Simulation summary

At the PBEsol + SOC level, Y4Rh7Sn6 in Im-3m shows a ħω_ph at 50% of cumulative ρ(77 K) of 12 meV. At the r2SCAN level, ErBe13 in Fm-3c shows a ħω_ph at 50% of cumulative ρ(77 K) of 15 meV. At the r2SCAN level, BaSrSi2 in Amm2 shows a ħω_ph at 50% of cumulative ρ(77 K) of 13 meV. According to PBEsol + SOC, Sc2Ir5P2 in P4/mmm has a ħω_ph at 50% of cumulative ρ(77 K) of 15 meV.